According to ωB97M-V//PBE0-D3(BJ), the gas-phase reaction Ge(OMe)4 → Ge(OMe)3 + OMe (remark: not checked against measurements) has a bond dissociation enthalpy at 298 K of 370.4 kJ/mol, a reaction Gibbs free energy at 298 K and 1 bar of 316 kJ/mol, a reaction Gibbs free energy at 500 K and 1 bar of 278 kJ/mol and a reaction Gibbs free energy at 700 K and 1 bar of 240 kJ/mol.
According to CCSD(T)//PBE0-D3(BJ), the gas-phase reaction ZnCl(OtBu) → Zn(OtBu) + Cl has a bond dissociation enthalpy at 298 K of 440.1 kJ/mol.
According to ωB97M-V//PBE0-D3(BJ), the gas-phase reaction InMe2(SiCl3) → InMe2 + SiCl3 (remark: not checked against measurements) has a bond dissociation enthalpy at 298 K of 277.5 kJ/mol, a reaction Gibbs free energy at 298 K and 1 bar of 230 kJ/mol, a reaction Gibbs free energy at 500 K and 1 bar of 195 kJ/mol and a reaction Gibbs free energy at 700 K and 1 bar of 159 kJ/mol.
At the CCSD(T)//PBE0-D3(BJ) level, the gas-phase reaction Rh(C5Me5)(chd) → Rh(chd) + C5Me5 (chd: 1,3-cyclohexadiene) (remark: not checked against measurements; a structure keeps a stray imaginary mode) shows a bond dissociation enthalpy at 298 K of 474.5 kJ/mol.
According to CCSD(T)//PBE0-D3(BJ), the gas-phase reaction AlMe2(NHiPr) → AlMe2 + NHiPr (remark: not checked against measurements) has a bond dissociation enthalpy at 298 K of 433.5 kJ/mol.
At the ωB97M-V//PBE0-D3(BJ) level, the gas-phase reaction GaMe2(NSi2H6) → GaMe2 + NSi2H6 (NSi2H6: disilylamido) (remark: not checked against measurements) shows a bond dissociation enthalpy at 298 K of 418.6 kJ/mol, a reaction Gibbs free energy at 298 K and 1 bar of 362 kJ/mol, a reaction Gibbs free energy at 500 K and 1 bar of 323 kJ/mol and a reaction Gibbs free energy at 700 K and 1 bar of 285 kJ/mol.
At the PBE0-D3(BJ) level, the gas-phase reaction SnCl3(OEt) → SnCl3 + OEt (remark: not checked against measurements) shows a bond dissociation enthalpy at 298 K of 279.5 kJ/mol and a reaction entropy at 298 K and 1 bar of 185 J/(mol K).
At the r2SCAN-D4//PBE0-D3(BJ) level, the gas-phase reaction MnCp(CO)2(SMe2) → MnCp(CO)2 + Me2S (remark: this method missed its lab check; a ground state's spin is unsure) shows a bond dissociation enthalpy at 298 K of 153.4 kJ/mol.
According to r2SCAN-D4//PBE0-D3(BJ), the gas-phase reaction TiF2Cl2 → TiFCl2 + F has a bond dissociation enthalpy at 298 K of 565.6 kJ/mol.
According to ωB97M-V//PBE0-D3(BJ), the gas-phase reaction SnMe3(Me-amd) → SnMe3 + Me-amd (Me-amd: N,N'-dimethylacetamidinato) (remark: not checked against measurements) has a bond dissociation enthalpy at 298 K of 305.2 kJ/mol, a reaction Gibbs free energy at 298 K and 1 bar of 249 kJ/mol, a reaction Gibbs free energy at 500 K and 1 bar of 209 kJ/mol and a reaction Gibbs free energy at 700 K and 1 bar of 170 kJ/mol.
At the ωB97M(2)//PBE0-D3(BJ) level, the gas-phase reaction InMe2(vinyl) → InMe2 + vinyl (remark: not checked against measurements) shows a bond dissociation enthalpy at 298 K of 306.6 kJ/mol.
According to ωB97M-V//PBE0-D3(BJ), the gas-phase reaction AlCl(NMe2)2 → Al(NMe2)2 + Cl (remark: not checked against measurements) has a bond dissociation enthalpy at 298 K of 521.7 kJ/mol, a reaction Gibbs free energy at 298 K and 1 bar of 481 kJ/mol, a reaction Gibbs free energy at 500 K and 1 bar of 453 kJ/mol and a reaction Gibbs free energy at 700 K and 1 bar of 424 kJ/mol.